Calculated properties

[r²SCAN+rVV10 shifted to the HSE06 gap] BiGaTe (space group Cm): refractive index at long wavelengths = 3.22, electronic permittivity = 10.4, refractive index at 589 nm = 4.00, birefringence at long wavelengths = 0.239, birefringence at 589 nm = 0.480, onset of direct absorption at 1 per μm = 1.64 eV
[r2SCAN meta-GGA] KScGe2O6 (space group C2/c): field gradient Vzz (K) = 1.97 ×10²¹ V/m², field gradient's asymmetry (K) = 0.65, quadrupole coupling size (K) = 2.87 MHz, highest NQR line (K) = 1.53 MHz, field gradient Vzz (Sc) = 1.86 ×10²¹ V/m², field gradient's asymmetry (Sc) = 0.65
[r²SCAN+U] K4Mg3VF12 (space group Im-3m): volume = 13.0 Å³ per atom
[r²SCAN+U] KMoO(PO4)Cl (space group P4/nmm): electrons per atom (filled shells, O 2p) = 4.9, band centre from the valence band top (filled shells, O 2p) = -4.01 eV, electrons per atom (filled shells, Cl 3p) = 5.6, band centre from the valence band top (filled shells, Cl 3p) = -1.67 eV